DFT results

Crystal & Space group & Functional & Mean electron mass [m_e] \\
\hline
Ir1 O4 Rb3 & I4/mmm, tetragonal & r2SCAN & 2.20 \\
Cl4 Co1 Ni1 & P2/m, monoclinic & r²SCAN+U+rVV10 & 11.00 \\
ZnCrO4 & P21/c & r2SCAN & 3.50 \\
Bi2MgMnS4Cl2 & C2/m & r2SCAN & 0.59 \\